First-principles data

Calculations on MgCuP (P4/nmm) with DFT-PBEsol yield an arithmetic mean of the Voigt and Reuss shear moduli of 47.09 GPa, an E_VRH of 122.1 GPa, a C11 of 183.6 GPa, a C12 of 31.19 GPa, a C13 of 75.49 GPa and a C33 of 172.1 GPa.

Calculations on RbK2Cu3Sb2 (R-3m) (on the lattice of RbK2Cu3As2) with DFT-r2SCAN yield an arithmetic mean of the Voigt and Reuss shear moduli of 17.69 GPa, an E_VRH of 46.48 GPa, a C11 of 59.90 GPa, a C12 of 32.18 GPa and a C13 of 29.91 GPa.

With MACE-MPA-0 (machine-learned potential), we obtain for Ni5PtCu10 (Cmmm) an arithmetic mean of the Voigt and Reuss shear moduli of 58.84 GPa, an E_VRH of 156.3 GPa, a VRH Poisson's ratio of 0.328, a longitudinal wave speed cL in a polycrystal of 4.852 km s⁻¹, an isotropic aggregate VS of 2.453 km s⁻¹ and a Debye characteristic temperature from elastic data of 358.3 K.

With MACE-MPA-0 (machine-learned potential), we obtain for VPdCoNi (Pmmm) an arithmetic mean of the Voigt and Reuss shear moduli of 115.7 GPa, an E_VRH of 292.2 GPa, a VRH Poisson's ratio of 0.263, a longitudinal wave speed cL in a polycrystal of 6.258 km s⁻¹, an isotropic aggregate VS of 3.550 km s⁻¹ and a Debye characteristic temperature from elastic data of 507.2 K.

Calculations on Ti3W (Immm) with PET-OMat-S (machine-learned potential) yield an arithmetic mean of the Voigt and Reuss shear moduli of 37.71 GPa, an E_VRH of 103.0 GPa, a VRH Poisson's ratio of 0.366, a longitudinal wave speed cL in a polycrystal of 4.690 km s⁻¹, an isotropic aggregate VS of 2.155 km s⁻¹ and a Debye characteristic temperature from elastic data of 282.6 K.

With PET-OMat-S (machine-learned potential), we obtain for UCo2Si2 (P4/nmm) an arithmetic mean of the Voigt and Reuss shear moduli of 63.51 GPa, an E_VRH of 169.3 GPa, a C11 of 253.8 GPa, a C12 of 99.92 GPa, a C13 of 145.8 GPa and a C33 of 234.7 GPa.

With MACE-MPA-0 (machine-learned potential), we obtain for InMnVF6 (P312) an arithmetic mean of the Voigt and Reuss shear moduli of 10.69 GPa, an E_VRH of 28.86 GPa, a C11 of 75.15 GPa, a C12 of 47.03 GPa, a C13 of 13.39 GPa and a C33 of 32.70 GPa.

With MACE-MPA-0 (machine-learned potential), we obtain for Cd6HgTe7 (R3m) an arithmetic mean of the Voigt and Reuss shear moduli of 12.15 GPa, an E_VRH of 32.52 GPa, a C11 of 54.08 GPa, a C12 of 25.44 GPa, a C13 of 21.28 GPa and a C33 of 57.16 GPa.

Calculations on Ti5WCo4 (P4/mmm) (at 4 GPa) with MACE-MPA-0 (machine-learned potential) yield an arithmetic mean of the Voigt and Reuss shear moduli of 50.86 GPa, an E_VRH of 140.1 GPa, a C11 of 251.8 GPa, a C12 of 181.2 GPa, a C13 of 148.1 GPa and a C33 of 259.6 GPa.

With MACE-MPA-0 (machine-learned potential), we obtain for MnCo2Al3 (P4/mmm) an arithmetic mean of the Voigt and Reuss shear moduli of 90.32 GPa, an E_VRH of 223.6 GPa, a C11 of 263.8 GPa, a C12 of 90.96 GPa, a C13 of 111.2 GPa and a C33 of 158.2 GPa.

With MACE-MPA-0 (machine-learned potential), we obtain for Pd3O8 (R-3) an arithmetic mean of the Voigt and Reuss shear moduli of 31.84 GPa, an E_VRH of 85.14 GPa, a C11 of 158.3 GPa, a C12 of 81.89 GPa, a C13 of 54.49 GPa and a C33 of 108.9 GPa.

With MACE-MPA-0 (machine-learned potential), we obtain for Rb2Sb2TeSe3 (P1) an arithmetic mean of the Voigt and Reuss shear moduli of 5.32 GPa, an E_VRH of 13.84 GPa, a VRH Poisson's ratio of 0.301, a longitudinal wave speed cL in a polycrystal of 2.152 km s⁻¹, an isotropic aggregate VS of 1.149 km s⁻¹ and a Debye characteristic temperature from elastic data of 111.6 K.

With PET-OMat-S (machine-learned potential), we obtain for Ba4SbAsBr2 (I-4m2) an arithmetic mean of the Voigt and Reuss shear moduli of 13.65 GPa, an E_VRH of 33.81 GPa, a C11 of 62.36 GPa, a C12 of 8.68 GPa, a C13 of 7.93 GPa and a C33 of 30.60 GPa.

Calculations on MoW6Al (P4/mmm) with MACE-MPA-0 (machine-learned potential) yield an arithmetic mean of the Voigt and Reuss shear moduli of 101.2 GPa, an E_VRH of 272.7 GPa, a C11 of 446.2 GPa, a C12 of 223.7 GPa, a C13 of 231.1 GPa and a C33 of 423.6 GPa.

Calculations on Sr6SnSiNF (F-43m) with PET-MAD-S 1.6 (machine-learned potential) yield an arithmetic mean of the Voigt and Reuss shear moduli of 31.51 GPa, an E_VRH of 75.17 GPa, a C11 of 78.32 GPa, a C12 of 22.02 GPa, a C44 of 33.97 GPa and a VRH Poisson's ratio of 0.193.

Calculations on Ca2LaYGa4Si4 (C2/m) with MACE-MPA-0 (machine-learned potential) yield an arithmetic mean of the Voigt and Reuss shear moduli of 41.99 GPa, an E_VRH of 103.3 GPa, a VRH Poisson's ratio of 0.230, a longitudinal wave speed cL in a polycrystal of 5.167 km s⁻¹, an isotropic aggregate VS of 3.062 km s⁻¹ and a Debye characteristic temperature from elastic data of 362.5 K.

Calculations on Ag7Ni2 (I4/mmm) with EAM (force field) yield an arithmetic mean of the Voigt and Reuss shear moduli of 35.25 GPa, an E_VRH of 95.53 GPa, a C11 of 173.0 GPa, a C12 of 65.10 GPa, a C13 of 96.89 GPa and a C33 of 127.5 GPa.

With DFT-PBEsol, we obtain for GaSb (gallium antimonide) (in the InSb lattice) an arithmetic mean of the Voigt and Reuss shear moduli of 22.51 GPa, an E_VRH of 48.14 GPa, a C11 of 43.51 GPa, a C12 of 6.20 GPa, a C44 of 25.52 GPa and a VRH Poisson's ratio of 0.070. As measured, unstrained GaSb (phase not stated) has a shear modulus of 34.2 GPa (isotropic average). As measured, unstrained GaSb (sphalerite, F-43m) has a Young's modulus of 76 GPa and a Poisson's ratio of 0.3.

Calculations on WTiMo2O8 (Cm) with PET-OMat-S (machine-learned potential) yield an arithmetic mean of the Voigt and Reuss shear moduli of 49.54 GPa, an E_VRH of 134.0 GPa, a VRH Poisson's ratio of 0.352, a longitudinal wave speed cL in a polycrystal of 6.277 km s⁻¹, an isotropic aggregate VS of 2.996 km s⁻¹ and a Debye characteristic temperature from elastic data of 417.9 K.

Calculations on HfFeAs (P-62m) with DFT-r2SCAN (remark: not the ground state; doubtful) yield an arithmetic mean of the Voigt and Reuss shear moduli of 88.28 GPa, an E_VRH of 225.2 GPa, a C11 of 256.5 GPa, a C12 of 100.4 GPa, a C13 of 131.3 GPa and a C33 of 267.5 GPa.

With PET-OMAD-S+D3(BJ) (machine-learned potential), we obtain for NaHf2N3 (P-3m1) an arithmetic mean of the Voigt and Reuss shear moduli of 96.55 GPa, an E_VRH of 238.1 GPa, a C11 of 395.1 GPa, a C12 of 108.4 GPa, a C13 of 42.91 GPa and a C33 of 227.8 GPa.

Calculations on TiPtPb (F-43m) (in the HfPtPb lattice) with PET-OMAD-S (machine-learned potential) yield an arithmetic mean of the Voigt and Reuss shear moduli of 38.44 GPa, an E_VRH of 101.6 GPa, a C11 of 137.6 GPa, a C12 of 73.16 GPa, a C44 of 43.25 GPa and a VRH Poisson's ratio of 0.321.

Calculations on SrLa2Ni3Ag3 (P-62m) with PET-OMat-S (machine-learned potential) yield an arithmetic mean of the Voigt and Reuss shear moduli of 9.96 GPa, an E_VRH of 28.30 GPa, a C11 of 83.40 GPa, a C12 of 77.74 GPa, a C13 of 43.47 GPa and a C33 of 66.44 GPa.

Calculations on Ti3TaCo4Al4 (Pmm2) with PET-OMat-S (machine-learned potential) yield an arithmetic mean of the Voigt and Reuss shear moduli of 45.31 GPa, an E_VRH of 122.9 GPa, a VRH Poisson's ratio of 0.356, a longitudinal wave speed cL in a polycrystal of 5.523 km s⁻¹, an isotropic aggregate VS of 2.612 km s⁻¹ and a Debye characteristic temperature from elastic data of 363.8 K.

With MACE-MPA-0 (machine-learned potential), we obtain for Mn2Fe3Pt5 (P4/mmm) (remark: not the ground state) an arithmetic mean of the Voigt and Reuss shear moduli of 83.32 GPa, an E_VRH of 219.4 GPa, a C11 of 301.7 GPa, a C12 of 110.6 GPa, a C13 of 173.0 GPa and a C33 of 285.8 GPa.

Calculations on Al5PAs3Sb (Imm2) with PET-OMAD-S (machine-learned potential) yield an arithmetic mean of the Voigt and Reuss shear moduli of 34.39 GPa, an E_VRH of 87.98 GPa, a VRH Poisson's ratio of 0.279, a Vickers hardness (empirical model) of 5.193 GPa, a longitudinal wave speed cL in a polycrystal of 5.568 km s⁻¹ and an isotropic aggregate VS of 3.082 km s⁻¹.

With PET-OMat-S (machine-learned potential), we obtain for Hf2ZrTiN4 (Pmmm) an arithmetic mean of the Voigt and Reuss shear moduli of 137.8 GPa, an E_VRH of 349.4 GPa, a VRH Poisson's ratio of 0.268, a longitudinal wave speed cL in a polycrystal of 6.549 km s⁻¹, an isotropic aggregate VS of 3.690 km s⁻¹ and a Debye characteristic temperature from elastic data of 544.3 K.

Calculations on ScZnIn2 (P4/mmm) with MACE-MPA-0 (machine-learned potential) yield an arithmetic mean of the Voigt and Reuss shear moduli of 33.27 GPa, an E_VRH of 84.52 GPa, a C11 of 96.27 GPa, a C12 of 39.10 GPa, a C13 of 45.72 GPa and a C33 of 98.47 GPa.

Calculations on V4Re3 (I4/mmm) with PET-OMAD-S (machine-learned potential) yield an arithmetic mean of the Voigt and Reuss shear moduli of 103.3 GPa, an E_VRH of 273.2 GPa, a C11 of 414.7 GPa, a C12 of 170.5 GPa, a C13 of 183.2 GPa and a C33 of 404.2 GPa.

Calculations on Rb2TaSBr5 (I4mm) with PET-OMAD-S (machine-learned potential) yield an arithmetic mean of the Voigt and Reuss shear moduli of 6.65 GPa, an E_VRH of 17.10 GPa, a C11 of 27.72 GPa, a C12 of 5.84 GPa, a C13 of 9.17 GPa and a C33 of 17.58 GPa.

With EAM (force field), we obtain for Ni2AgPb (P4/mmm) (remark: doubtful: it relaxed to a cell whose proportions differ from the given one's by over 8%) an arithmetic mean of the Voigt and Reuss shear moduli of 24.41 GPa, an E_VRH of 67.95 GPa, a highest zone-center phonon frequency of the computed cell of 174.8 cm-1, an energy difference ΔE with respect to the I4/mmm phase of 1.24 meV atom⁻¹, a VRH Poisson's ratio of 0.392 and a longitudinal wave speed cL in a polycrystal of 3.646 km s⁻¹.

With PET-OMat-S (machine-learned potential), we obtain for AgCuHgGeTe4 (P1) an arithmetic mean of the Voigt and Reuss shear moduli of 10.79 GPa, an E_VRH of 29.65 GPa, a highest zone-center phonon frequency of the computed cell of 200.8 cm-1, an energy difference ΔE with respect to the I-4 ordered configuration of 27.03 meV atom⁻¹, a VRH Poisson's ratio of 0.373 and a longitudinal wave speed cL in a polycrystal of 2.916 km s⁻¹.